First-principles data

## InGaZnO4 (amorphous), In atom (bonded to 6 O; 3.87 Å from the defect) at interstitial H (charge +1; as a hydroxyl; nearest metals Ga at 2.5 Å, Zn at 2.6 Å, Zn at 2.7 Å, In at 2.7 Å and Zn at 3.1 Å)
LAK on r2SCAN geometries results
remark: such values missed their lab check, which had only other elements; a learned potential made the glass
¹¹⁵In nuclear quadrupole coupling constant (C_Q): -172 MHz